| formula | symmetry | case | theory | remark | result |
|---|---|---|---|---|---|
| Pd6Zn2Si | P-62m | - | r²SCAN | - | shear modulus 32 GPa; Young's modulus 91 GPa |
| NaTi2W7Si18N36 | P-6m2 | - | r²SCAN | - | density 5.41 g/cm³; energy above competing phases 55 meV/atom; cohesive energy 6.17 eV/atom; states at Fermi level 0.13 per eV per atom |
| Zr8N9 | P-3m1 | - | r²SCAN | - | bulk modulus 237 GPa |
| CdTe2 | Pnnm | - | PBEsol | - | volume 31.0 Å³ per atom |
| Hf4ZnC3Bi | P2_1/m | - | r²SCAN | - | mean surface energy of the equilibrium shape 0.93 J/m²; share of the equilibrium shape on its main form of face 66 %; flatness of the equilibrium shape 3.52; elongation of the equilibrium shape 1.21; sphericity of the equilibrium shape 0.66; formation energy of a 5 nm particle -0.669 eV per atom |
| SnSiF6 | R-3 | (11-20) face | r²SCAN+rVV10 | - | surface energy 0.34 J/m² |
| Bi4(TeO3)4ICl3 | P1 | - | HSE06 | - | calculated band gap 3.96 eV |
| LiNi2Si2 | I4/mmm | - | PBEsol | - | magnetic moment 0.00 μB per atom |
| RbCu2PaS4 | C2/m | - | HSE06 | - | calculated band gap 2.05 eV |
| Na3AuO2 | P4_2/mnm | - | r²SCAN | - | bulk modulus 45 GPa |
| Ca4Al6O12(O2) | Fmm2 | (100) face | r²SCAN | perhaps lowered by a distortion | surface energy 1.46 J/m² |
| La2AlIrO6 | P21/c | - | r²SCAN | - | formation energy -2.91 eV per atom |